DFT results

BaCrS<sub>2</sub> (No. 129) was studied in r²SCAN, where its color coordinate L* equals 49, its color coordinate a* equals -2, its b* value equals -4 and its colour coordinate C* (CIELAB) equals 5. NbNi<sub>15</sub>Ge<sub>4</sub> (No. 123) was studied in r²SCAN, where its color coordinate L* equals 84, its color coordinate a* equals 1, its b* value equals 6 and its colour coordinate C* (CIELAB) equals 6. La<sub>6</sub>Pt<sub>2</sub>In (No. 12) was studied in r²SCAN, where its color coordinate L* equals 82, its color coordinate a* equals -2, its b* value equals 5 and its colour coordinate C* (CIELAB) equals 6. InGa<sub>2</sub>Se<sub>4</sub> (No. 111) was studied in r2SCAN+rVV10, where its color coordinate L* equals 45, its color coordinate a* equals -2, its b* value equals -19 and its colour coordinate C* (CIELAB) equals 19.